{"compound": "Zn2TiO4", "space_group": "Imma", "method": "HSE06", "theoretical smallest direct band-gap energy Eg,dir [eV]": 3.53, "mass density [g/cm³]": 5.31, "energy above the convex hull of competing phases [meV/atom]": 39, "experimental value": "Zn2TiO4 (cubic inverse spinel, Fd-3m): optical gap 3.44 eV (direct Tauc plot, phase assigned within multiphase powder, diffuse reflectance Tauc plot); Zn2TiO4 (spinel, Fd-3m): density 5.32 g/cm³ (X-ray density)"}